| Crystal | Case | Theory | Remark | Quadrupole coupling C_Q of ⁷¹Ga [MHz] |
|---|---|---|---|---|
| amorphous gallium zinc oxide with an atomic Ga:Zn ratio of 1:1 | Ga atom (bonded to 4 O at 1.83 to 1.87 Å) (the higher in coupling of 2 such), melt-quench model no. 1, without defects | LAK on r2SCAN geometries | such values missed their lab check; a learned potential made the glass | 5.7 |